Calculated properties

Calculations on rhombohedral perovskite BiAlO₃ with HSE06 yield a cell volume per atom of 11.1 Å^3/atom.

Calculations on tetragonal Zr₂Ni₂GaSb (I4̄2d) with PBEsol yield a cell volume per atom of 17.6 Å^3/atom.